DFT results

a supported Ti cluster (6 atoms) on clean TiO2(110) in the rutile structure (putative global minimum, unreacted with the surface) was studied in rev-vdW-DF2 (remark: the same calculation in r2SCAN+rVV10 missed its lab check; the intact adatom is only metastable; a larger cell may hold a lower, longer shape; rests on an intact structure that is metastable against reacting with the surface; depends on the slab's thickness), where its per-atom dissociation energy of the supported cluster into isolated adatoms equals -0.64 eV. Within rev-vdW-DF2, 6-atom Mn nucleus on a substrate-free MoS2 monolayer with one S vacancy for every 16 top S sites (putative global minimum, unreacted with the surface) (remark: the same calculation in r2SCAN+rVV10 missed its lab check; each separated part has a vacancy of its own) is found to have a per-atom dissociation energy of the supported cluster into isolated adatoms of -0.87 eV and a dissociation energy into adsorbed 4-atom and 2-atom clusters of -0.26 eV.